Computed values

| Compound | Space group | Case | Method | Calculated E$_{gap}$ [eV] |
|---|---|---|---|---|
| TaNbN2 | Cm | -2% biaxial strain in the (010) plane | DFT (PBEsol) | 0.00 |
| tetragonal Y$_{2}$CH$_{2}$ | I$\bar{4}$m2 | - | hybrid DFT (HSE06) | 1.05 |
| orthorhombic Li$_{2}$MnCl$_{4}$ | Fmmm | biaxially strained by +3% in the (001) plane | DFT (PBEsol) | 2.41 |
| hexagonal WMo$_{3}$Se$_{8}$ | P$\bar{6}$m2 | [0001]–[11$\bar{2}$0] shear strain: +1.5% | GFN1-xTB (tight binding) | 0.98 |